Simulation summary

PBE0-D3(BJ)/SMD//B3LYP-D4 with no outer waters gives the aqueous conversion of [WO2(H3SiO4)(OH)(H2O)2] (distorted octahedral, singlet, ligand bound by 1 O, protonated at O ×3) to [WO2(H3SiO4)(OH)(H2O)] (trigonal bipyramidal, singlet, ligand bound by 1 O, protonated at O ×3) (balanced by liquid water; ligand, in any protonation state: silicate) (remark: not checked against measurements) a standard Gibbs energy change at 25 °C of 8.5 kJ/mol.
LC-ωPBE-D3(BJ)/SMD//B3LYP-D4 with no outer waters predicts that the aqueous conversion of [Fe(C3H5NO2S)(H2O)3]⁺ (octahedral, sextet, ligand bound by 1 amine N, 1 carboxyl O and 1 thiol S) to [Fe(C3H6NO2S)(OH)(H2O)2]⁺ (trigonal bipyramidal, sextet, ligand bound by 1 carboxyl O and 1 thiol S, protonated at amine N) (balanced by liquid water; ligand, in any protonation state: L-cysteinate) (remark: not checked against measurements; a ligand is largely a radical, so the oxidation state is only formal) has a standard Gibbs energy change at 25 °C of 20.9 kJ/mol.
ωB97M-V/SMD//B3LYP-D4 with no outer waters predicts that the aqueous conversion of [MoO3(H2SiO4)]²⁻ (tetrahedral, singlet, ligand bound by 1 O, protonated at O ×2) to [MoO3(H3SiO4)(OH)]²⁻ (trigonal bipyramidal, singlet, ligand bound by 1 O, protonated at O ×3) (balanced by liquid water; ligand, in any protonation state: silicate) (remark: not checked against measurements) has a standard Gibbs energy change at 25 °C of 12.1 kJ/mol.
r2SCAN-D4/SMD//B3LYP-D4 with no outer waters predicts that the aqueous conversion of [PbCl4(H2O)]²⁻ (roughly square pyramidal, singlet) to [PbCl4]²⁻ (seesaw, singlet) (balanced by liquid water) (remark: not checked against measurements) has a standard Gibbs energy change at 25 °C of -20.9 kJ/mol.
r2SCAN-D4/SMD//B3LYP-D4 with no outer waters gives the aqueous conversion of [Mn(O2)(H2O)4]⁺ (distorted octahedral, quintet, ligand bound by 2 O) to [Mn(O2)(H2O)5]⁺ (pentagonal bipyramidal, quintet, ligand bound by 2 O) (balanced by liquid water; ligand, in any protonation state: peroxide) (remark: not checked against measurements; spin-contaminated) a standard Gibbs energy change at 25 °C of 20.8 kJ/mol.
LC-ωPBE-D3(BJ)/SMD//B3LYP-D4 with no outer waters predicts that the aqueous conversion of [Sc(NO3)(H2O)5]²⁺ (pentagonal bipyramidal, singlet, ligand bound by 2 O) to [Sc(NO3)(H2O)6]²⁺ (square antiprismatic, singlet, ligand bound by 2 O) (balanced by liquid water; ligand, in any protonation state: nitrate) (remark: not checked against measurements) has a standard Gibbs energy change at 25 °C of 19.1 kJ/mol.
LC-ωPBE-D3(BJ)/SMD//B3LYP-D4 with no outer waters gives the aqueous conversion of [Hf(C2O4)(H2O)6]²⁺ (square antiprismatic, singlet, ligand bound by 2 carboxyl O) to [Hf(C2O4)(H2O)5]²⁺ (capped trigonal prismatic, singlet, ligand bound by 2 carboxyl O) (balanced by liquid water; ligand, in any protonation state: oxalate) (remark: not checked against measurements) a standard Gibbs energy change at 25 °C of 6.2 kJ/mol.
ωB97M-V/SMD//B3LYP-D4 with 12 explicit outer waters and a learned potential's vibrations gives the aqueous conversion of [Ba(NH3)(OH)(H2O)5]⁺ (capped octahedral, singlet) to [Ba(NH3)(OH)(H2O)5]⁺ (capped trigonal prismatic, singlet) (remark: not checked against measurements; unsure by about 10 kJ/mol) a standard Gibbs energy change at 25 °C of 23.0 kJ/mol.
LC-ωPBE-D3(BJ)/SMD//B3LYP-D4 with no outer waters gives the aqueous conversion of [FeF2(H2O)4]⁺ (octahedral, sextet) to [FeF2(H2O)5]⁺ (pentagonal bipyramidal, sextet) (balanced by liquid water) (remark: not checked against measurements) a standard Gibbs energy change at 25 °C of 55.5 kJ/mol.
PBE0-D3(BJ)/SMD//B3LYP-D4 with no outer waters predicts that the conversion of singlet octahedral [GeF₄(OH)(H₂O)]⁻ to singlet trigonal bipyramidal [GeF₄(OH)]⁻ in aqueous solution (equation balanced using liquid H2O) (remark: not checked against measurements) has a standard Gibbs energy change at 25 °C of -9.4 kJ/mol.
ωB97M-V/SMD//B3LYP-D4 with no outer waters predicts that the aqueous conversion of [Ti(C3H2O4)(OH)3(H2O)]⁻ (distorted octahedral, singlet, ligand bound by 2 carboxyl O) to [Ti(C3H2O4)(OH)3]⁻ (trigonal bipyramidal, singlet, ligand bound by 2 carboxyl O) (balanced by liquid water; ligand, in any protonation state: malonate) (remark: not checked against measurements) has a standard Gibbs energy change at 25 °C of 2.9 kJ/mol.
LC-ωPBE-D3(BJ)/SMD//B3LYP-D4 with no outer waters predicts that the aqueous conversion of [Fe(NH2OH)2(H2O)4]³⁺ (octahedral, sextet, ligand bound by 2 O on N, protonated at amine N ×2) to [Fe(NH2OH)2(H2O)5]³⁺ (capped octahedral, sextet, ligand bound by 2 O on N, protonated at amine N ×2) (balanced by liquid water; ligand, in any protonation state: hydroxylamine) (remark: not checked against measurements) has a standard Gibbs energy change at 25 °C of 45.3 kJ/mol.